crystal  space group  case  functional  remark  result
SnHg₂F₈  C2/m, no. 12  -  r²SCAN  -  electrons per atom (filled shells, F 2p) 5.7; band centre from the valence band top (filled shells, F 2p) -2.52 eV
osmium tetrabromide  Pbca, no. 61  -  r2SCAN+rVV10 shifted to the HSE06 gap  -  refractive index at long wavelengths 3.08; electronic permittivity 9.50; refractive index at 589 nm 2.50; birefringence at long wavelengths 0.935; birefringence at 589 nm 1.056; onset of direct absorption at 1 per μm 0.98 eV
RhNb₅  Cmmm, no. 65  -  r²SCAN  -  states at the Fermi level per eV per atom of its element (Nb 4d) 0.71; states at the Fermi level per eV per atom of its element (Rh 4d) 0.50
Mg6CuAg5  Cmmm  -  r²SCAN  -  field gradient Vzz (Cu) -0.15 ×10²¹ V/m²; field gradient's asymmetry (Cu) 0.63; quadrupole coupling size (Cu) 0.776 MHz; highest NQR line (Cu) 0.413 MHz
Pd2CuBi  Fm-3m  -  r²SCAN  -  permittivity at 633 nm (ε1) 2.7; permittivity at 633 nm (ε2) 10
PdFeZr₄  P4/mcc, no. 124  -  r²SCAN  -  log moment slope with log volume 3.04; hydrostatic bulk modulus 109 GPa
AlLa₃Te₆  Cmc2₁, no. 36  -  r2SCAN+rVV10  -  electron effective mass 0.66 m_e
Ni₃TlRb₂F₁₂  R3̄m, no. 166  -  HSE06  -  calculated band gap 0.00 eV
ScZrTi2N4  P2/m  -  r²SCAN  metallic, and in good metals electrons carry most of the heat  bulk over shear modulus 1.46; longitudinal sound speed 9.41 km/s; transverse sound speed 5.63 km/s; mean sound speed 6.23 km/s; Debye temperature 846 K; minimum lattice thermal conductivity 2.4 W/(m K)
MgSrGe₂O₆  C2/c, no. 15  -  r2SCAN + SOC  -  valence spin splitting 0.00 meV; valence spin splitting coefficient α 0.00 eV Å; conduction spin splitting 0.00 meV; conduction spin splitting coefficient α 0.00 eV Å
BiCo2F9  C2  -  r2SCAN+U  -  bulk over shear modulus 1.21; longitudinal sound speed 3.17 km/s; transverse sound speed 1.98 km/s; mean sound speed 2.18 km/s; Debye temperature 272 K; minimum lattice thermal conductivity 0.69 W/(m K)
LaAgRbBr₅  C2/c, no. 15  -  HSE06  -  calculated least direct gap 4.40 eV; calculated band gap with spin-orbit coupling 4.34 eV; calculated least direct gap with spin-orbit coupling 4.34 eV
Rb3IrH6  Fm-3m  193Ir Mössbauer spectrum  r²SCAN  -  isomer shift against Ir metal (Ir) -0.02 mm/s; quadrupole splitting (Ir) 0.00 mm/s
C₂H₇N₄NaO₂  Pnma, no. 62  -  HSE06  -  calculated band gap 6.36 eV
InAu₂Ag₂  C2/m, no. 12  -  r²SCAN  -  interband ε2 (3 eV) 5.5; interband ε2 (5 eV) 3.7
AgPt₈Fe₂  C2/m, no. 12  -  r²SCAN  -  nearest neighbours (Fe–Pt) 2.63 Å; nearest neighbours (Pt–Ag) 2.77 Å